crystal, symmetry, case, method, remark, result
"a 6-atom Zn cluster on Si(111), with one H on each top Si atom", -, unreacted with the surface, rev-vdW-DF2, "the same calculation in r2SCAN+rVV10 missed its lab check; a larger cell may hold a lower, longer shape; rests on an intact structure that is metastable against reacting with the surface", energy of the heaped or upright form less the flat-lying form 0.01 eV
a-InGaZnO4 obtained at a quenching rate of 3 K ps⁻¹, -, "H atom (neighbours Zn at 1.67 Å (which has 4 O), Zn at 1.71 Å (3 O); nearest O at 2.26 and 2.35 Å) with the most spin in its sphere at interstitial H (charge 0; as H on metal; nearest metals Zn at 1.7 Å, Zn at 1.7 Å, Ga at 2.8 Å, In at 3.1 Å and In at 3.2 Å)", DFT-r2SCAN, a learned potential made the glass; the structure isn't a minimum in HSE06; this form is never the stable one in HSE06, net s spin on the atom (in its PAW sphere) 0.173 electrons
non-crystalline SiO2 with 4.1 surface OH groups per square nanometer, -, "reaction O-H* + Ru(EtCp)2 → O-Ru(EtCp)* + EtCpH (Ru(EtCp)2 = bis(ethylcyclopentadienyl)ruthenium) at a full inhibitor layer of CF3COOH (bound by CF3COOH + OH* → C2O2F3* + H2O; 3.4 per nm²), 1.45 nm² cell", ωB97M-V//r2SCAN+rVV10, "not checked against measurements; a higher saddle may lie on the way; crowded by its periodic images; from a constrained structure, not a true saddle; one patch of a glass that a learned potential made; the slab has a lower form", activation barrier (from the adsorbed state) 3.71 eV
complex formation equilibrium NH3 + [Hf(OH)2(H2O)6]²⁺ ⇌ [Hf(NH3)(OH)2(H2O)5]²⁺ + H2O in aqueous medium, -, -, ωB97M-V/SMD//B3LYP-D4 with 12 explicit outer waters, "not checked against measurements, and ωB97M-V/SMD's mean absolute error on binding constants is 1.8 log units", log10 of the equilibrium constant at 25 °C 4.6; standard Gibbs energy of reaction at 25 °C -26.0 kJ/mol
monoclinic HfO2, -, "Hf-site In (InHf), charge -1, no free-carrier scattering, averaged over directions", PBEsol (partly with r2SCAN force constants) + T-matrix and Boltzmann transport, the same calculation in r2SCAN missed its lab check on dopants that give free carriers; the defect's scattering is probably a little low; the host's anharmonic force constants fit less well than usual, threshold defect concentration (lowering the lattice thermal conductivity at 300 K by 10%) 2.1e+20 cm⁻³
Al6Re, Cmcm, "Al vacancy, the 8f Al site", RPBE + dilute-defect thermodynamics, not checked against measurements, effective formation energy at low temperature (stoichiometric crystal) 1.08 eV
a free-standing (110) film of 4 cation layers cut from rutile (P42/mnm) TiO2, -, "2×1 cell, with 2 HF taken up on each face per 38 Å² cell", one-shot HSE06 on r2SCAN+rVV10 orbitals and geometries, not checked against measurements; sensitive to the arrangement of H, "change in ionisation energy from the bare film (from the bulk band edge, mean of both faces) -0.28 eV"
the reaction Ti(N(CH3)2)4* → Ti(N(CH3)2)3* + N(CH3)2* on Si-terminated C54-TiSi2(111) precovered with 8.8 Si per nm², -, 1.82 nm² cell, r2SCAN+rVV10//rev-vdW-DF2, "the same calculation in rev-vdW-DF2 missed its lab check on clean surfaces' barriers; the barrier may be far too high, as the path may not begin at the reactant's lowest pose; the search may have missed a lower arrangement of the layer; DFT didn't follow the whole path", activation barrier from the adsorbed reactant 1.04 eV; energy of the transition state relative to the gas-phase reactant -0.84 eV
a-Al2O3 with F coverage of 7.2 nm⁻², -, "F atom (in F6Mo; bonded to Mo, and to Al of the surface; one of 4 alike) of reacted MoF6 (turned into F6MoO (with O from the slab, on Al)), coverage 0.90 per nm²", HSE06 ΔSCF on r2SCAN+rVV10 geometries, "its lab check passed, but had no case like this; one small patch, and a learned potential made the glass; the surface is metastable, as it has a lower form; other products may be lower", "core-level F 1s binding energy (from the vacuum level of the adsorbate-free surface, calibrated to one measured line) 692.64 eV"
single gas-phase pair of neutral B and Ta atoms, -, "lowest electronic state found, spin-unrestricted", scalar-relativistic CCSD(T), "less sure, as one determinant describes the pair poorly; unlike r2SCAN's", net number of unpaired spins (1.3 Å apart) 0.00; net number of unpaired spins (1.4 Å apart) 0.00
"hydroxylated monoclinic ZrO2(-111), with 4.5 bridging OH per nm²", -, "reaction Zr(NMe2)4 → Zr(NMe2)3* + NMe2* (with further changes of bonds; Zr(NMe2)4 = tetrakis(dimethylamido)zirconium), 1.33 nm² cell, gas at 10 Pa", transition-state theory on ωB97M-V//r2SCAN+rVV10, r2SCAN+rVV10 missed its lab check on sticking probabilities; a lower path may exist; includes a rearrangement of the surface; other bonds change too; with estimated vibrations, "log10 of the net rate per site in s⁻¹, ignoring competing reactions (150 °C) -3.4; log10 of the net rate per site in s⁻¹, ignoring competing reactions (250 °C) -0.2; log10 of the net rate per site in s⁻¹, ignoring competing reactions (350 °C) 2.0; log10 of the net rate per site in s⁻¹, ignoring competing reactions (450 °C) 3.4"
gas-phase reaction ZrCp2Cl2 + H2O → ZrCp2Cl(OH) + HCl, -, -, PBE0-D3(BJ), not checked against measurements, reaction enthalpy at 298 K 54.8 kJ/mol; reaction entropy at 298 K and 1 bar 4 J/(mol K)
"hydrogenated amorphous silicon, with 10% H (modelled as H12Si108)", -, "reaction Si-Si + HF → Si-F + H-Si of one molecule with one Si-Si bond, at one 2.49 Å bond picked for a low transition state, with the attacked Si bonded to 4 Si, and the leaving Si to 4 Si at angles of 82°, 111° and 132° to the bond, with the molecule beside it, before it reacts", r2SCAN+rVV10, a learned potential made the glass, Bader charge of the attacked Si -0.14 e; Bader charge of the leaving Si -0.12 e; Bader charge of the molecule's F -0.80 e; Bader charge of the transferred H 0.69 e
reactant complex of the gas-phase reaction Hf(CH3O)(MeCp)2(CH3) + Si(OH)(NH2)3 → Hf(OSi(NH2)3)(CH3O)(MeCp)(CH3) + MeCpH, -, singlet; second reactant: a molecular model of a silanol on nitride; surface modeled: silicon nitride; MeCpH: 1-methylcyclopentadiene, ωB97X-D3(BJ), -, entropy at 298 K and 1 bar relative to the separated reactants -188.3 J/(mol K); total Hirshfeld charge on the first reactant's atoms 0.08 e
gas-phase reaction SiCl3OCH(CH2N(CH3)2)(CH3) → SiCl3OC(CH2)(CH3) + HN(CH3)2, -, -, RPBE//PBE0-D3(BJ), not checked against measurements, reaction enthalpy at 298 K 18.6 kJ/mol
"GaN (wurtzite), Sc content 50% of cation sites", -, "(0001) film at -1% biaxial strain, one quasi-random Ga24Sc24N48 cell, single domain", r2SCAN+rVV10, not checked against measurements, elastic constant C11 270 GPa; elastic constant C12 153 GPa; elastic constant C13 133 GPa; elastic constant C33 175 GPa; elastic constant C44 76 GPa
gas-phase reaction Ir(MeCp)(chd) + H2O → Ir(OH)(chd) + MeCpH, -, "chd: 1,3-cyclohexadiene", ωB97M-V//PBE0-D3(BJ), not checked against measurements; the saddle lies below the separated products; the barrier from the reactants' complex may be much higher, "activation enthalpy at 298 K (one step, from separated reactants) 167.1 kJ/mol; Gibbs energy of activation at 298 K and 1 bar (one step, from separated reactants) 212 kJ/mol; Gibbs energy of activation at 500 K and 1 bar (one step, from separated reactants) 244 kJ/mol; Gibbs energy of activation at 700 K and 1 bar (one step, from separated reactants) 276 kJ/mol"
AlH2I(ads) → AlH2(ads) + I(ads) on the Mo(110) surface, -, -, optB88-vdW//rev-vdW-DF2, this method puts whole depositions too far uphill; a bond is so stretched that an adsorbate may be little more than its pieces, reaction energy (each species adsorbed separately) -0.20 eV
bixbyite In2O3, Ia-3, "C on O's site next to a vacancy of O, charge +1, spin 1/2, about C1 symmetry, nucleus: In with 1 C at 2.11 Å and 4 O at 2.11 to 2.26 Å, 2.11 Å from the atom with the most spin", DD-PBE0 on HSE06 geometries, this charge is never the stable one, quadrupole coupling eQVzz/h of ¹¹⁵In -461 MHz; net spin on the atom (in its Voronoi cell) -0.005 electrons
gaseous MoCl5(SMe2)⁺, -, "singlet, cation of: pentachloro(dimethyl sulfide)molybdenum", ωB97X-D3(BJ), a ground state's spin is unsure, zero-point energy 2.354 eV
one Fe atom on free-standing monolayer 1H-MoS2 with one S vacancy in the upper face, -, where it lands from below, r2SCAN+rVV10, this method missed its lab check, height above the sheet's mid-plane -2.83 Å
wurtzite GaN, -, "Ga-site Li (LiGa), net spin 2 μB at charge 0 and 1 μB at charge -1", DFT-HSE06, such energies were too low in their lab check, vertical emission energy if radiative (electron capture at charge 0) 1.96 eV; vertical photoionization energy (hole release from charge 0) 1.25 eV
reaction cyclo[CH2CH2CHCHCH]* → CpH* + H* on Ru/Si-terminated CsCl-type RuSi(110), -, -, optB88-vdW//rev-vdW-DF2, the same calculation in rev-vdW-DF2 missed its lab check, activation barrier from the adsorbed reactant 0.67 eV
Rh2Si, Pnma, off-center O on the Si site, DFT-PBEsol, not checked against measurements, "formation energy relative to that of O's most stable site (extreme Rh-rich limit, where a native defect costs no energy) 0.00 eV; formation energy relative to that of O's most stable site (extreme Si-rich limit, where a native defect costs no energy) 3.19 eV; formation energy relative to that of O's most stable site (chemical potentials midway between their two extremes) 1.12 eV"
gas-phase reaction SiH2Br2 + HF → SiHFBr2 + H2, -, -, CCSD(T)//PBE0-D3(BJ), not checked against measurements; the barrier from the reactants' complex may be much higher, "activation enthalpy at 298 K (one step, from separated reactants) 137.7 kJ/mol"
gas-phase dipolar dissociation e⁻ + B(CO) → CO⁺ + B⁻ + e⁻, -, -, r2SCAN-D4//ωB97X-D3(BJ), not checked against measurements, thermochemical threshold energy at 0 K 15.18 eV
aqueous ligand substitution [TaCl5(H2O)] + Cl⁻ → [TaCl6]⁻ + H2O, -, -, ωB97M-V/C-PCM//B3LYP-D4 with no outer waters, the same calculation in ωB97M-V/SMD missed its lab check, log10 of the binding constant at 25 °C 8.3
hydroxylated wurtzite ZnO(0001) (5.6 bridging OH per nm²) with adsorbed CF2, -, "coverage 0.92 per nm², intact", ωB97M-V//r2SCAN+rVV10, "not checked against measurements; the slab has an unscreened polarization field; at best metastable, as a reacted form is lower in r2SCAN+rVV10; a bond of the surface opens", adsorption energy (negative if bound) -2.25 eV
pristine Cu(111), -, "reaction RuO4 → RuO4* (between the inhibitors) at a full inhibitor layer of benzotriazole (bound by benzotriazole → C6H4N3* + ½ H2; 4.7 per nm²), less one molecule per cell,, 1.48 nm² cell", rev-vdW-DF2//r2SCAN+rVV10, "not checked against measurements; the inhibitors move aside, over an unknown barrier; the top may be a constrained point on the way into the layer", transition-state energy (relative to the separated reactants) -0.24 eV
the reactant complex of the gas-phase ligand exchange Ir(EtCp)(chd) + AlCl3 → Ir(chd)Cl + Al(EtCp)Cl2, -, "singlet; chd: 1,3-cyclohexadiene", r2SCAN-D4//ωB97X-D3(BJ), not checked against measurements, enthalpy at 298 K relative to the separated reactants -73.5 kJ/mol
gaseous GaMe(OH), -, name: hydroxo(methyl)gallium, PBE0-D3(BJ)//ωB97X-D3(BJ), not checked against measurements, vertical ionization energy 7.76 eV; adiabatic ionization energy 6.73 eV; vertical electron affinity 0.90 eV; adiabatic electron affinity 1.25 eV; anion vertical detachment energy 1.49 eV
antipolar Pbca-HfO2 with 6.25% of the host cations replaced by dysprosium and 1.56% of the oxygen sites left vacant to compensate, -, "stress-free, one quasi-random Hf30Dy2O63 cell", DFT-r2SCAN, not checked against measurements, shortest edge of the pseudocubic cell 5.040 Å; middle edge of the pseudocubic cell 5.086 Å; longest edge of the pseudocubic cell 5.246 Å